hydroxylated cubic bixbyite In₂O₃(111) with 3.4 bridging OH groups per nm², reaction O-In(acac)2* + H2O → O-In(OH)(acac)* + Hacac (co-reactant's ligand exchange; following O-H* + In(acac)3 → O-In(acac)2* + Hacac; the grafted In is bonded to one O and one OH of the surface), lateral cell area of 1.78 nm² by r2SCAN+rVV10 => ΔZPE‡ (transition state minus adsorbed state) -0.05 eV, difference in zero-point energy between the transition state and the separated reactants 0.08 eV, zero-point correction to E_ads before reaction 0.13 eV, ΔZPE of reaction (separated reactants → separated products) 0.08 eV
breaking of the Si-H bond of Si(OH)₃-H by OH⁻ ions accompanied by N(CH₃)₄⁺ in aqueous solution, explicit solvation by 3 extra waters, 1 molar etchant in preassociated form, associative channel by PBE0-D3(BJ)/SMD//B3LYP-D4 (remark: this method missed its lab check; B3LYP-D4 and ωB97M-V disagree, so the saddle may be misplaced) => ΔG‡(25 °C, largest rise from reactants or any earlier minimum) 56.4 kJ mol⁻¹, log10(k_Eyring/s⁻¹) per bond at 25 °C with 1 mol/L pre-associated etchant 2.9
amorphous In-Ga-Zn-O (In:Ga:Zn = 2:1:1), In atom (with a share of the trapped electrons; neighbours O at 2.17, 2.18, 2.20, 2.37 and 2.37 Å; nearest metal In at 2.86 Å; 2.74 Å from the defect) at interstitial H (charge -1; as a hydroxyl; nearest metals Zn at 2.6 Å, Ga at 2.7 Å, In at 2.7 Å, In at 2.7 Å and Zn at 3.1 Å) by HSE06 ΔSCF on r2SCAN geometries (remark: not checked against measurements; a learned potential made the glass; it may ionize in a larger cell; metals trap two of the electrons, and in HSE06 such forms are almost never as stable as charge +1; without the cell's charged background, about 0.2 eV higher per unit of positive charge) => In 3d core-level shift (CLS) from the mean In binding energy in the pristine film -0.37 eV
SiO₂(101) (α-cristobalite, 4.9 single silanols/nm²), reaction O-H* + LaCp3 → O-La(C5H5)2* + CpH (first ligand exchange), lateral cell size 1.63 nm² by HSE06-D3(BJ)//r2SCAN+rVV10 => slab LUMO energy relative to vacuum after the reaction step (any gaseous product removed) -1.53 eV
P substituting for N at the 180° domain wall on (213̄0) in wurtzite GaN, IDB* with kinks 2.5 u.c. apart, migration step = shift of the existing kinks, q = 0, A_wall = 87 Å² per defect by LDA on r2SCAN+rVV10 geometries (remark: not checked against measurements) => energy barrier for the DW to step through the point defect, easy direction of motion 0.974 eV, harder-direction activation barrier for a domain-wall step across the defect 0.981 eV, E_a for domain-wall motion past the defect (overall, easy direction) 1.282 eV, overall activation energy for the domain wall to cross the defect, harder direction 1.310 eV, clean-wall barrier for an equal wall area 1.146 eV
rutile TiO2 in P42/mnm, Co on Ti's site, charge -1, spin 2, about D2h symmetry, nucleus: Ti with 6 O at 1.90 to 1.99 Å, 2.93 Å from the atom with the most spin, mean of 2 alike by r2SCAN on HSE06 geometries (remark: not checked against measurements; the ground state is unsure; the sign means little, as η is near 1) => quadrupole coupling constant eQV_zz/h for titanium-47 17.0 MHz
rhombohedral lanthanum aluminum oxide in #167, Co incorporated on the Al sublattice, total magnetization (μB): 0 for q = 0, 1 for q = -1, metastable minimum for q = -1 by DD-r2SCAN + one-dimensional multiphonon theory with HSE06 coupling (remark: a lower electronic state was found; a real capture probably passes through an excited state; other routes probably dominate; such values missed their lab check badly, and real capture can be far faster) => direct nonradiative multiphonon hole capture cross section at T = 300 K, initial charge state -1 1.7e-23 cm²
Si₄O₅N₂ on (001) silicon, Si atom (bonded to 3 O at 1.63 to 1.64 Å and 1 N at 1.72 Å; bonded to the added O; 2.7 Å into the amorphous Si4O5N2 from the interface) at an N dangling bond (backed by two Si) with O in place of the N (charge 0; 3.6 Å into the amorphous Si4O5N2 from the interface) in a stack by r2SCAN ΔSCF on HSE06 geometries (remark: atoms' shifts narrowly missed their lab check; one small model of the interface; the frozen core made Si's shifts 12% too large in test molecules) => E_B(Si 2p, with defect) − E_B(Si 2p, same atom without defect) 0.40 eV
amorphous InGaZnO₄ surface bearing 6.9 OH groups per nm², reaction O-MoF5* + H2O → O-MoF4(OH)* + HF (co-reactant's ligand exchange; following O-H* + MoF6 → O-MoF5* + HF; the grafted Mo is bonded to one O and one OH of the surface), lateral cell area of 1.16 nm² by rev-vdW-DF2//r2SCAN+rVV10 (remark: not checked against measurements; one patch of a glass that a learned potential made) => E_ads before reaction (negative = bound) -0.86 eV, reaction energy from separated reactants to separated products 0.08 eV, reaction energy from separated reactants to separated products, best site found -0.07 eV, E_rxn with the gaseous product still adsorbed, relative to the separated reactants -0.74 eV, desorption energy of the gaseous product 0.82 eV
amorphous gallium-zinc oxide (1:5 Ga:Zn), O atom (bonded to 4 Zn; 2.69 Å from the defect) at an O vacancy with one H 2.1 Å away (charge -1; as H on metal; the missing O was bonded to 1 Ga and 2 Zn; the metals nearest to the vacant site are Ga at 1.4 Å, Zn at 1.7 Å, Zn at 1.7 Å, Zn at 2.9 Å and Ga at 3.2 Å) by r²SCAN (remark: not checked against measurements; a learned potential made the glass; metals trap two of the electrons, and in HSE06 such forms are almost never as stable as charge +1; without the cell's charged background, about 0.2 eV higher per unit of positive charge; with the core hole its sign may differ) => initial-state contribution to the O 1s binding energy shift from the average over O atoms in the defect-free film -0.29 eV, O 1s binding energy shift in the initial-state approximation, relative to the same atom without the defect -0.17 eV
two MoSSe layers sliding from AbA BcB to AbA CaC stacking, the top one Se-Mo-S and the bottom one S-Mo-Se from below, under -4% biaxial strain, stacking listed bottom to top, anions in uppercase by r2SCAN+rVV10 (remark: not checked against measurements) => lattice parameter fixed to that of the isolated monolayer at the same strain 3.106 angstrom, magnitude of ΔV across a lone MoSSe layer on this lattice 0.776 V, change in the vacuum-to-vacuum electric potential difference, top minus bottom 43.8 mV, half the magnitude of the change in 2D out-of-plane polarization on switching 0.194 pC/m, interlayer binding energy E_b 22.29 meV/Å², barrier height along the sliding path 10.81 meV per unit cell
m-hafnium dioxide, Rh incorporated on the Hf sublattice, charge 0, spin 1/2, about C1 symmetry, nucleus: O with 1 Rh at 1.96 Å and 2 Hf at 2.07 to 2.09 Å, 1.96 Å from the atom with the most spin by r2SCAN on HSE06 geometries (remark: in a test radical the isotropic part was over 25% off the all-electron value) => ¹⁷O isotropic hyperfine coupling constant -1.15 MHz, anisotropic ¹⁷O hyperfine coupling constant b (A∥ = a + 2b) -3.92 MHz
MFM capacitor at V = 0 (film: Pca21 ZrO₂ (001), both electrodes: W (110)), 8-cation-layer film, bcc W coherently strained to the film, atomically sharp interfaces, monodomain, polarization referenced to cubic fluorite, top interface: −1/2 O and +1/2 N per outermost cation, polarization toward the top interface by PBEsol on r2SCAN+rVV10 geometries (remark: not checked against measurements; includes any change in the interface's reconstruction) => energy change from the stoichiometric interface (relative to O2 and N2 at 0 K, uncorrected) 1.77 eV per O replaced
amorphous Ga-Zn oxide (Ga:Zn = 2:1), O atom (bonded to 2 Ga and 1 Zn; 2.62 Å from the defect) at an O vacancy holding one H (charge -1; as H on metal; the missing O was bonded to 3 Ga; nearest metals Ga at 1.2 Å, Ga at 1.8 Å, Ga at 2.8 Å, Ga at 2.9 Å and Zn at 3.5 Å) by r²SCAN (remark: not checked against measurements; a learned potential made the glass; metals trap two of the electrons; without the cell's charged background, about 0.2 eV higher per unit of positive charge; with the core hole its sign may differ) => initial-state contribution to the O 1s binding energy shift from the average over O atoms in the defect-free film -0.35 eV, O 1s binding energy shift in the initial-state approximation, relative to the same atom without the defect -0.07 eV
NO* on TiSi₂(131) (C54 phase, Si/Ti termination, cell with a < b < c) by rev-vdW-DF2 => d(N_ads–Si_surf), shortest 1.79 angstrom, d(N_ads–Ti_surf), shortest 1.99 angstrom, d(O_ads–Ti_surf), shortest 1.89 angstrom, adsorbate N–O bond length 1.40 angstrom
In4AsP3 in P-43m, interstitial K, an ordered alloy by r2SCAN+rVV10 with HSE06 band edges + a hydrogenic model with r2SCAN's band mass (remark: a lower state may be missing) => (+/0) defect level above the top of the valence band 1.14 eV, (+/0) defect level below the bottom of the conduction band 0.01 eV
amorphous In-Ga-Zn-O (In:Ga:Zn = 3:2:1), Ga atom (bonded to 5 O; to 4 O without the defect; 2.67 Å from the defect) at an O vacancy (charge +2; the missing O was bonded to 1 In, 2 Ga and 1 Zn; nearest metals In at 2.3 Å, Zn at 2.4 Å, Ga at 2.6 Å, Ga at 2.7 Å and Ga at 3.1 Å) by LAK on r2SCAN geometries (remark: such values missed their lab check; a learned potential made the glass) => ⁷¹Ga quadrupole coupling constant (C_Q) 20.8 MHz
indium(III) phosphide, Au incorporated on the In sublattice, lowest formation energy configuration for each q by DD-r2SCAN => isotropic elastic dipole in charge state -2 with the Fermi level at the VBM (positive for lattice expansion) -2.9 eV
the gas-phase dissociation Co(NH2)(iPr-amd)⁺ → Co(iPr-amd) + NH2⁺, iPr-amd: N,N'-diisopropylacetamidinato by ωB97M-V//ωB97X-D3(BJ) (remark: not checked against measurements; a ground state's spin is unsure) => dissociation energy at 0 K 7.59 eV
amorphous Ga-Zn oxide (Ga:Zn = 1:2), Zn atom (bonded to 4 O; 2.72 Å from the defect) at an O vacancy (charge +2; the missing O was bonded to 2 Ga and 2 Zn; nearest metals Zn at 2.1 Å, Ga at 2.5 Å, Ga at 2.6 Å, Ga at 2.6 Å and Zn at 2.7 Å) by HSE06 on r2SCAN geometries (remark: such values missed their lab check; a learned potential made the glass) => nuclear quadrupole coupling constant C_Q of ⁶⁷Zn 40.6 MHz
gaseous Si(OMe)(OEt), name: ethoxo(methoxo)silicon by G0W0@ωB97X-D3(BJ)//ωB97X-D3(BJ) (remark: not checked against measurements) => binding energy of occupied level 14, counted from the highest, with levels of like energy grouped 20.7 eV, binding energy of occupied level 15, counted from the highest, with levels of like energy grouped 22.7 eV, binding energy of occupied level 16, counted from the highest, with levels of like energy grouped 24.2 eV, binding energy of occupied level 17, counted from the highest, with levels of like energy grouped 30.8 eV, binding energy of occupied level 18, counted from the highest, with levels of like energy grouped 31.4 eV
H/Si₀.₅Ge₀.₅(100)-(2×1) at a coverage of one H on each dimer atom, etch step (*Ge)2(*SiH)Ge• + C2F6(g) → (*Ge)2(*SiH)GeF + CF3(CF2)(g) (the dangling bond taking F from C2F6), 1.22 nm² slab model by rev-vdW-DF2//r2SCAN+rVV10 (remark: not checked against measurements; one random arrangement of the alloy) => adsorption energy E_ads before reaction (negative = exothermic) -0.22 eV, reaction energy from separated reactants to separated products 0.52 eV, energy of reaction from infinitely separated reactants to surface-bound products prior to desorption 0.27 eV, desorption energy of the gas-phase product 0.25 eV
reaction Al(C2H5)3* → Al(C2H5)2* + C2H5* on Al-terminated γ-TiAl(110) precovered with 8.8 CH3 per nm², lateral cell area: 1.37 nm² by rev-vdW-DF2 (remark: this method missed its lab check on clean surfaces' barriers; the layer has a lower arrangement that the search missed; the surface itself rearranges; the search may have missed a lower arrangement of the layer; may include a further rebuilding of the surface; the layer is metastable) => saddle-point energy with respect to the gaseous reactant 0.57 eV
TaC in Fm-3m, Na migration by the vacancy mechanism, on Ta's site, paired with a vacancy of Ta by r²SCAN (remark: this method missed its lab check) => E_a for diffusion at constant c_v 5.45 eV